Simulation summary

Ag3PS4 (Cm), without spin polarization / HSE06 hybrid DFT / enthalpy of formation -0.27 eV atom⁻¹
Sn2Rh8Mg (Immm) / r2SCAN meta-GGA / enthalpy of formation -0.18 eV atom⁻¹
Zr3Ge2 (P4/mbm) / r2SCAN meta-GGA / enthalpy of formation -0.89 eV atom⁻¹
BiYTe3 (R3m) / r2SCAN+rVV10 / enthalpy of formation -0.95 eV atom⁻¹
PdMnGe (P-62m) / r2SCAN meta-GGA / enthalpy of formation -0.41 eV atom⁻¹
TiCrNiS4 (Cm) / r2SCANh / enthalpy of formation -1.19 eV atom⁻¹
Zr7Ni3 (P63mc) / r2SCAN meta-GGA / enthalpy of formation -0.26 eV atom⁻¹
Al2Ba3P4 (Pnma) / r2SCAN meta-GGA / enthalpy of formation -1.19 eV atom⁻¹
Al3V12C8 (P6_3/mcm) / r2SCAN meta-GGA / enthalpy of formation -0.64 eV atom⁻¹
OsSr2H6 (Fm-3m) / r2SCAN meta-GGA / enthalpy of formation -0.69 eV atom⁻¹
andalusite-type Al2GeO5 / r2SCAN meta-GGA / enthalpy of formation -2.74 eV atom⁻¹
Li3WO4 (P-1) / r2SCAN meta-GGA / enthalpy of formation -2.31 eV atom⁻¹
A15 AlV3 / r2SCAN meta-GGA / enthalpy of formation -0.18 eV atom⁻¹
NiAs-type CrSe / r2SCAN meta-GGA / enthalpy of formation -0.69 eV atom⁻¹
SnPtY2 (P4/mmm) / r2SCAN+rVV10 / enthalpy of formation -1.01 eV atom⁻¹
chalcopyrite AlAgS2 / r2SCAN+rVV10 / enthalpy of formation -0.90 eV atom⁻¹
Ge3Se2S (P3m1) / r2SCAN+rVV10 / enthalpy of formation -0.19 eV atom⁻¹
Al6Ge5 (R-3c) / r2SCAN meta-GGA / enthalpy of formation 0.04 eV atom⁻¹
Hf3AlN2 (P6_3/mmc) / r2SCAN meta-GGA / enthalpy of formation -1.41 eV atom⁻¹
PdHfAs (P-62m) / r2SCAN meta-GGA / enthalpy of formation -0.84 eV atom⁻¹
Fe3MnTa2 (P6_3/mmc) / r2SCAN meta-GGA / enthalpy of formation -0.08 eV atom⁻¹
Rh4YSr (F-43m) / r2SCAN meta-GGA / enthalpy of formation -0.51 eV atom⁻¹
Al2BaH8 (P4/mnc) / r2SCAN meta-GGA / enthalpy of formation -0.25 eV atom⁻¹
In4Ba (I4/mmm) / r2SCAN meta-GGA / enthalpy of formation -0.51 eV atom⁻¹